Computed values

crystal  symmetry  theory  result
tetrataenite (NiFe)  -  PBEsol+DMFT  largest lasting moment of a d shell in the paramagnet 2.075 μB; largest instantaneous moment of a d shell 2.499 μB
Ni6Au2SnPb11  Pm  HSE  formation energy 0.02 eV/atom